First-principles data

[DFT (PBEsol)] Rh5Si3 (Pbam, No. 55): incompressibility = 228 GPa
[r²SCAN+rVV10] Mg3Hg2Se5 (C2, No. 5): V/N = 27.1 Å3/atom
[r2SCAN meta-GGA] Ca5Ge3(102) (I4/mcm, No. 140): surface energy = 0.80 J m-2
[r2SCAN meta-GGA] SrRh4As12 (Im-3, No. 204): theoretical density = 7.29 g/cm^3, energy above the convex hull of competing phases = 47 meV per atom, cohesive energy of the solid = 3.97 eV per atom, D(EF) = 0.54 per eV per atom
[HSE06 hybrid DFT] Ca2PN3 (Cmce): calculated Eg (direct) = 3.94 eV
[r2SCAN meta-GGA] SrAl2S4 (Cccm, No. 66): electron effective mass for density of states calculations = 1.04 m0, hole DOS mass = 3.01 m0, minimum energy separation to the next conduction band for states near the CBM = 0.20 eV, effective electron mass mn* in the direction of lowest mass = 0.52 m0, m*e along the heaviest axis = 1.91 m0, magnitude of the exchange splitting of the conduction band edge = 0.00 eV
[r²SCAN+rVV10] BaPt (P6_3/mmc, No. 194): theoretical density = 9.22 g/cm^3, energy above the convex hull of competing phases = -32 meV per atom, cohesive energy of the solid = 5.00 eV per atom, D(EF) = 0.24 per eV per atom
[G₀W₀@r²SCAN, before the exciton] wurtzite-derived Zn3WN4: calculated fundamental gap from G0W0 without electron–hole interaction = 3.82 eV